## Al4 Se3 Sr2 Te5 [P1]
LC-ωPBE results
remark: doubtful: it includes the strain energy of another functional's geometry
ΔE_mix vs. P4/nbm SrAl2Te4 and P4/nbm SrAl2Se4: 19.13 meV/atom